[PBEsol at r2SCAN's lattice] monoclinic hafnia, In-on-Hf substitution complexed with the H interstitial, charge 0, C1 symmetry, local vibrational mode: the highest of 2, mainly a stretch of O-H: vibrational frequency in the harmonic approximation = 3370 cm⁻¹
[HISS] regular Si-Si bond near the SiO2/Si0.75Ge0.25(001) interface with Si0.75Ge0.25 strained to Si, 1.6 Å into the Si0.75Ge0.25 from interface 1, total charge 0, reaction: Si-Si + NH3 → Si-NH2 + H-Si (remark: one path at one site in one model; the bonds that change differ from those named; not checked against measurements): reverse energy barrier = 1.91 eV
[LAK on r2SCAN geometries] amorphous In-Zn-O with In:Zn = 1:2, O atom (bonded to 3 In and 1 Zn; 3.54 Å from the defect) at an O vacancy (charge 0; the missing O was bonded to 2 In and 3 Zn; nearest metals Zn at 2.0 Å, In at 2.0 Å, Zn at 2.1 Å, In at 2.2 Å and Zn at 2.5 Å) (remark: such values missed their lab check; a learned potential made the glass; it may ionize in a larger cell): ¹⁷O QCC (C_Q) = 1.61 MHz
[RPBE] Ni2Si [Pnma], off-center B on Ni's site, the 4c Ni site whose nearest neighbor is Si at 2.29 Å (remark: not checked against measurements; a host atom left its site as it relaxed): relative formation energy of B (most stable site = 0) under extreme Ni-rich conditions, at which a native defect forms at no energy cost = 2.67 eV, relative formation energy of B (most stable site = 0) under extreme Si-rich conditions, at which a native defect forms at no energy cost = 0.00 eV, defect formation energy relative to the lowest-energy B site, with chemical potentials halfway between their extremes = 1.13 eV